## Y₂SiBr₂ [R3̄m, no. 166]
hybrid DFT (HSE06) results
calculated least direct gap: 0.88 eV